Simulation summary

Task: estimate the r2SCAN+rVV10 result for the reaction Ga(CH3)3(g) → Ga(CH3)2* + CH3* (dissociative adsorption) at two bonded surface atoms (bare Ge and bare Ge) on H-terminated Ge(110) except at the reaction site (1.36 nm² surface cell).
Answer: length of the newly formed Ga-Ge bond in the product 2.45 angstrom and length of the newly formed C-Ge bond in the product 1.97 angstrom